Computed values

| formula | space group | case | functional | remark | reorganisation energy λ for q = +1, starting at the q = 0 equilibrium geometry [eV] | Huang–Rhys factor S for relaxation in charge state +1 from the geometry of charge state 0 | effective vibrational energy ħΩ of the charge +1 state along the +1/0 configuration coordinate [meV] | reorganisation energy λ for q = 0, starting at the q = +1 equilibrium geometry [eV] | Huang–Rhys factor S for relaxation in charge state 0 from the geometry of charge state +1 | effective vibrational energy ħΩ of the charge 0 state along the +1/0 configuration coordinate [meV] |
|---|---|---|---|---|---|---|---|---|---|---|
| beta-Si3N4 | P63/m | Ge on Si's site next to P on Si's site, net spin 0 μB at charge +1 and 1 μB at charge 0 | DD-r²SCAN | one charge is never the lowest (negative U); such values missed their lab check | 1.66 | 33 | 46 | 1.20 | 25 | 43 |